ordered SnTa₀.₅Nb₀.₅S₂ [P6̄m2] by DFT (r2SCAN) -> elastic constant (C11) 161 GPa, elastic constant (C12) 52.6 GPa, elastic constant (C13) 21.1 GPa, elastic constant (C33) 190 GPa, elastic constant (C44) 11.7 GPa
CaTi₄O₈ [C2/m] by r2SCAN+U -> elastic constant (C11) 275 GPa, elastic constant (C12) 67.3 GPa, elastic constant (C13) 27.6 GPa, elastic constant (C22) 284 GPa, elastic constant (C23) 37.8 GPa, elastic constant (C33) 110 GPa
Sc10Ge3Si3 [P-62m] by DFT (r2SCAN) -> elastic constant (C11) 216 GPa, elastic constant (C12) 51.6 GPa, elastic constant (C13) 36.7 GPa, elastic constant (C33) 157 GPa, elastic constant (C44) 70.3 GPa
HoPtGa [Pnma] by DFT (r2SCAN) -> elastic constant (C11) 158 GPa, elastic constant (C12) 90.6 GPa, elastic constant (C13) 94.9 GPa, elastic constant (C22) 211 GPa, elastic constant (C23) 113 GPa, elastic constant (C33) 194 GPa
Ba₂InSbTe₅ [Pnma] by r2SCAN+rVV10 -> elastic constant (C44) 19.4 GPa, elastic constant (C55) 11.0 GPa, elastic constant (C66) 30.9 GPa
TaRhPd [Cmcm] by DFT (r2SCAN) -> elastic constant (C44) 37.8 GPa, elastic constant (C55) 131 GPa, elastic constant (C66) 113 GPa
barium zinc divanadate (BaZnV₂O₇) [P2₁/c] by DFT (r2SCAN) -> elastic constant (C46) -2.2 GPa
NiGe(BO₃)₂ [R3̄] by r2SCAN+U -> elastic constant (C11) 447 GPa, elastic constant (C12) 137 GPa, elastic constant (C13) 96.9 GPa, elastic constant (C33) 258 GPa, elastic constant (C44) 81.9 GPa, elastic constant (C14) 20.5 GPa